Calculated properties

Task: estimate the PBE result for MgTi2H6 (P-3m1, no. 164).
Answer: ΔHf -0.38 eV per atom

Q: What does r2SCAN+rVV10 give for LuSe2 (P2_1/c, no. 14)?
A: The mean atomic volume is 21.9 Å^3/atom.

Task: estimate the r2SCAN result for NaNO3 (P-1, no. 2).
Answer: shear modulus 5.3 GPa and Young's modulus E 15 GPa
When NaNO3 (nitratine, R-3c) is measured, the shear modulus is 12 GPa (single crystal, 298 K, isotropic average).

Q: What does PBE give for HfMo4Si3 (I4/mcm, no. 140)?
A: The mean atomic volume is 15.3 Å^3/atom.

Q: What does r2SCAN give for cubic Cs3AlF6 (Fm-3m, no. 225)?
A: The ΔHf is -3.41 eV per atom.

Q: What does HSE06 give for tetragonal Na3PS4?
A: The total magnetic moment per atom is 0.00 μB per atom.

Q: What does r2SCAN give for Ti5AlSn2 (I4/mcm, no. 140) (remark: the magnetic order is undecided)?
A: The total magnetic moment per atom is 0.00 μB per atom.

Task: estimate the PBE result for La2CBr2 (P-3m1, no. 164) (compare: mixture).
Answer: PBE band gap 0.44 eV

Task: estimate the PBE result for NbMnCo2As2 (I-42d, no. 122).
Answer: calculated density 7.63 g/cc, ΔE vs. competing phases 40 meV per atom, crystal binding energy relative to isolated atoms 4.82 eV per atom and electronic density of states at the Fermi level N(EF) 0.42 per eV per atom

Q: What does r2SCAN+U give for KCoO2 (P3_121, no. 152)?
A: The ΔHf is -1.40 eV per atom.

Q: What does PBE give for Li7Ge2 (Cmmm, no. 65)?
A: The mean atomic volume is 15.2 Å^3/atom.

Task: estimate the RPBE against the same mixture result for Ba2La3As4 (R-3m, no. 166) (compare: mixture).
Answer: RPBE formation energy with respect to the mixture of competing phases 17 meV per atom

Q: What does vdW-DF-cx give for ZrTe3 (P2_1/m, no. 11)?
A: The calculated isolated monolayer bandgap is 0.00 eV.

Q: What does PBE give for ScCrSi2S6 (P2/c, no. 13)?
A: The calculated minimum direct energy gap is 1.30 eV.

Task: estimate the PBEsol result for CaFeO3 (Im-3).
Answer: ΔHf -2.08 eV per atom

Q: What does PBE give for EuP2N4 (I-4, no. 82)?
A: The bulk modulus is 129 GPa.